{"formula": "CaF2-type CoSi2", "case": "migration of the Zr_{Co}–V_{Co} pair, path: the lowest for long-range travel", "xc": "DFT-PBEsol", "remark": "a rival form or path lies close; not checked against measurements", "ΔV_m (> 0 if the migration barrier rises under compression) [Å^3]": 1.8, "dE_m/dε for in-plane biaxial strain, (001) plane (ε > 0 in tension, min. over orientations) [meV/%]": -91, "rate of change of the diffusion barrier with equibiaxial tensile strain in the (001) plane, highest value over orientations [meV/%]": 55, "minimum strain derivative of the migration barrier over orientations, uniaxial stress along [100] (tensile strain positive) [meV/%]": -50, "largest (most positive) strain coefficient of the migration energy among orientations, under uniaxial tension along [100] [meV/%]": 41}
{"formula": "bare TiN(100) against amorphous SiO2 terminated by 4.1 OH per nm²", "case": "initial uptake of MoCl5 after the inhibitor butanethiol (100 Pa; a full layer wherever it stays), gas-phase precursor at a pressure of 10 Pa", "xc": "transition-state theory on optB88-vdW//r²SCAN+rVV10 (no better than guessing on published processes)", "remark": "r2SCAN+rVV10 missed its lab check on sticking probabilities; first steps on ideal surfaces, not a film's selectivity; one patch of a glass that a learned potential made; the limits are for a further step that takes 1 s or no time; the slab has a lower form; this approach missed its lab check on selectivity; uptake on SiO2 may be too low; uptake on TiN(100) is rough", "lower-bound estimate of the decadic logarithm of the uptake-rate ratio of TiN(100) to SiO2 at 250 °C": -24.0, "lower-bound estimate of the decadic logarithm of the uptake-rate ratio of TiN(100) to SiO2 at 400 °C": -19.8, "lower-bound estimate of the decadic logarithm of the uptake-rate ratio of TiN(100) to SiO2 at 550 °C": -18.8, "upper bound of the log10 uptake-rate ratio of TiN(100) to SiO2 at 250 °C": -18.6, "upper bound of the log10 uptake-rate ratio of TiN(100) to SiO2 at 400 °C": -15.4, "upper bound of the log10 uptake-rate ratio of TiN(100) to SiO2 at 550 °C": -13.1}
{"formula": "clean Cu(111) surface", "case": "I atom (in H2ISi; bonded to Si, and to 3 Cu of the surface) of reacted SiH2I2 (split into H2ISi (on Cu) and I (on Cu)), coverage = 1.14/nm2", "xc": "RPBE ΔSCF on r²SCAN+rVV10 geometries", "remark": "its lab check passed, but had no case like this; other products may be lower", "I 3d5/2 core-level binding energy relative to E_F (calibrated against one experimental peak) [eV]": 619.86}
{"formula": "clean Mo(110) surface", "case": "diethylzinc adsorbed on a full inhibitor layer of aniline (bound by aniline → C6H6N* + ½ H2; 2.6 per nm²), 1.54 nm² surface unit cell, gas-phase pressure of 10 Pa", "xc": "transition-state theory on rev-vdW-DF2//r²SCAN+rVV10", "remark": "not checked against measurements; its electronic state is in doubt; with estimated vibrations", "log10 of the equilibrium fractional coverage of the molecular (non-dissociated) precursor state at 250 °C, ignoring its reactions": -8.7}
{"formula": "Ge-Si oxidation reaction of Ge(SiH3)F2-SiH3 (a molecular model of SiGe) with aqueous peroxyacetic acid", "case": "microsolvated by 3 additional H2O, c(etchant) = 1 mol/L, oxidation in multiple steps", "xc": "ωB97M-V/SMD//B3LYP-D4", "remark": "this method missed its lab check", "ΔE_elec of the reactant complex vs. separated reactants [kJ mol⁻¹]": -40.4, "electronic energy of the first transition state (Si–O bond formation with hydrogen transfer) with respect to the isolated reactants [kJ mol⁻¹]": 3.5, "electronic energy of the first intermediate relative to the separated reactants (with the bond whole) [kJ/mol]": -28.9, "electronic energy of the second intermediate relative to the separated reactants (with the bond broken and nothing in its place) [kJ/mol]": -27.6, "electronic energy of the third transition state relative to the separated reactants (Ge-O forms, O-O breaks and H transfer) [kJ/mol]": 5.0, "electronic energy of the post-reactive complex measured from the reactants at infinite separation [kJ mol⁻¹]": -507.1}
{"formula": "outward B diffusion step at the NiSi(111) surface terminated by Ni and Si", "case": "axes b < a < c, 1.3 B atoms/nm², from its most stable site 2.15 to 4.3 Å deep to that up to 2.15 Å deep", "xc": "rev-vdW-DF2", "remark": "not checked against measurements; the saddle leads to a state with a displaced host atom", "overall ΔE‡ (no ZPE correction) [eV]": 0.37}
{"formula": "antipolar Pbca phase of ZrO2 with Al and Ta substituted on 3.12% and 3.12% of the cation sites, respectively", "case": "σ = 0, single SQS configuration, Zr30AlTaO64", "xc": "r²SCAN+rVV10", "effective coordination number of O": 3.4, "mean bond distance of O to its bonded neighbours [Å]": 2.135}
{"formula": "amorphous 2:3:1 indium-gallium-zinc oxide", "case": "Ga atom (bonded to 4 O; 3.60 Å from the defect) at an O vacancy holding two H (charge 0; as two H on metals; the missing O was bonded to 2 In, 1 Ga and 1 Zn; nearest metals In at 1.8 Å, Ga at 2.1 Å, Zn at 2.4 Å, In at 2.4 Å and In at 3.4 Å)", "xc": "LAK on r²SCAN geometries", "remark": "such values missed their lab check; a learned potential made the glass", "⁷¹Ga C_Q [MHz]": -8.2}